| formula | space group | functional | result |
|---|---|---|---|
| Mn3SiS2F6 | No. 5 | r²SCAN+U shifted to the HSE06 gap | refractive index extrapolated to infinite wavelength 1.84; high-frequency relative permittivity 3.40; refractive index at 589 nm 1.89; long-wavelength Δn 0.090; birefringence at a wavelength of 589 nm 0.107; Abbe number 25 |
| Tl2WF6 (thallium tungsten fluoride) | No. 14 | r²SCAN+U shifted to the HSE06 gap | refractive index extrapolated to infinite wavelength 1.75; high-frequency relative permittivity 3.07; refractive index at 589 nm 1.80; long-wavelength Δn 0.029; birefringence at a wavelength of 589 nm 0.036; lowest photon energy with direct absorption coefficient α_dir ≥ 1 μm⁻¹ 3.37 eV |